ScAg2Al [Fm-3m], (111) surface, ending in half a plane of Ag over Sc | r2SCAN meta-GGA | work function 3.54 eV
anorthite (CAS2) [No. 2], Al antisite on the Ca site, on the 2i (0.19, 0.08, 0.08) site | r2SCAN with HSE06 band edges | transition level above valence band (+1/0) 5.10 eV | transition level below conduction band (+1/0) 1.63 eV | transition level above valence band (0/-1) 5.26 eV | transition level below conduction band (0/-1) 1.46 eV
CH₅B₉Br₅Cs [No. 129] | r2SCAN+rVV10 | exfoliation energy 13.0 meV/Å² | exfoliation energy 22 meV/atom | layer ionisation energy 6.34 eV | layer electron affinity 2.39 eV
Cu2Al2TeS3 [C2], Mg on Al's site, in the growth that favours it most | r2SCAN with HSE06 band edges | formation energy with Fermi level at valence band top (charge 0) 1.52 eV | formation energy with Fermi level at valence band top (charge -1) 1.63 eV
C-type yttrium oxide, complex of Hf incorporated on the Y sublattice and an Y vacancy | HSE06 hybrid DFT (remark: the host may rearrange around Hf_Y–v_Y(+2); the host may rearrange around v_Y(+2); a lower state of v_Y(+2) may be missing) | binding energy (positive if they attract) (Fermi level at the host's own trapped hole's level) -0.44 eV
DyCr₂Si₂(101) slab [No. 139], terminated by half a plane of Dy, with Cr beneath | r2SCAN meta-GGA | work function 2.92 eV
KMnF4·H2O [C2/c], (11-1) surface, ending in H over K | r2SCAN+U | tensile surface stress averaged over directions 0.4 N/m
BaB2S4 [Cc], (010) surface, ending in S over Ba | r2SCAN meta-GGA | tensile surface stress averaged over directions 0.2 N/m